Calculated properties

r2SCAN+rVV10 run on Ti ad-cluster of 2 atoms on Ag(111), minimum-energy surface-parallel geometry finished: shortest Ti-Ti distance within the cluster = 2.04 Å, shortest distance to a surface Ag atom = 2.71 Å, net Bader charge on the cluster = 1.20 e, net Hirshfeld spin moment on the cluster = 1.8 μB, adhesion energy against the free cluster frozen in this shape (positive if bound) = 4.31 eV